DFT results

## antiperovskite Ti3AlN, compare: structure
PBEsol against the same structure relaxed again results
PBEsol energy relative to the lower-energy structure in its trial report: 32 meV atom⁻¹